First-principles data

In-Zn-O in the amorphous phase (In:Zn at. ratio 1:3), Zn atom (neighbours O at 1.92, 1.93 and 2.02 Å; H at 1.60 Å; nearest metal Zn at 2.64 Å; 1.6 Å from the defect) at an O vacancy holding two H (charge +2; as one H on metal and a hydroxyl; the missing O was bonded to 2 In and 2 Zn; nearest metals Zn at 1.8 Å, Zn at 2.3 Å, In at 2.5 Å, In at 2.6 Å and Zn at 2.8 Å) | LAK ΔSCF on r2SCAN geometries (remark: not checked against measurements; a learned potential made the glass; without the cell's charged background, about 0.2 eV higher per unit of positive charge) | Zn 2p core-level shift (CLS) from the mean Zn binding energy in the pristine film: 0.27 eV
amorphous In-Ga-Zn oxide (In:Ga:Zn = 1:1:2), Zn atom (neighbours O at 2.02, 2.04, 2.04 and 2.13 Å; H at 1.67 Å; nearest metal Zn at 2.82 Å; 1.66 Å from the defect) at interstitial H (charge -1; as H on metal; nearest metals Zn at 1.7 Å, In at 1.9 Å, Zn at 2.3 Å, Zn at 2.9 Å and Ga at 3.1 Å) | LAK ΔSCF on r2SCAN geometries (remark: not checked against measurements; a learned potential made the glass; usually not the lowest form at this charge; includes a lasting rearrangement of the glass; without the cell's charged background, about 0.2 eV higher per unit of positive charge) | Zn 2p core-level shift (CLS) from the mean Zn binding energy in the pristine film: -0.13 eV
low-density a-InGaZnO4 (ρ = 5.53 g/cm³), Zn atom (neighbours O at 1.90, 1.94 and 2.23 Å; H at 1.60 Å; nearest metal Zn at 2.84 Å; 1.6 Å from the defect) at interstitial H (charge -1; as H on metal; nearest metals Zn at 1.6 Å, Zn at 2.0 Å, Zn at 2.6 Å, Ga at 3.1 Å and Ga at 3.2 Å) | HSE06 ΔSCF on r2SCAN geometries (remark: not checked against measurements; a learned potential made the glass; usually not the lowest form at this charge; without the cell's charged background, about 0.2 eV higher per unit of positive charge) | Zn 2p core-level shift (CLS) from the mean Zn binding energy in the pristine film: -0.38 eV
a-InGaZnO (In:Ga:Zn = 5:1:6), Zn atom (neighbours O at 1.97, 1.98 and 1.98 Å; H at 1.59 Å; nearest metal Zn at 2.84 Å; 1.59 Å from the defect) at an O vacancy holding one H (charge -1; as H on metal; the missing O was bonded to 2 In and 2 Zn; nearest metals In at 1.6 Å, In at 1.9 Å, In at 2.5 Å, Zn at 2.5 Å and Zn at 2.8 Å) | HSE06 ΔSCF on r2SCAN geometries (remark: not checked against measurements; a learned potential made the glass; it may ionize in a larger cell; metals trap two of the electrons, and in HSE06 such forms are almost never as stable as charge +1; includes a lasting rearrangement of the glass; without the cell's charged background, about 0.2 eV higher per unit of positive charge) | Zn 2p core-level shift (CLS) from the mean Zn binding energy in the pristine film: -0.10 eV